First-principles data

1. Sn4Cu2In (space group R-3m), -2% (11-20) biaxial strain: PET-OMAD-S (machine-learned potential) volume 22.1 Å³/atom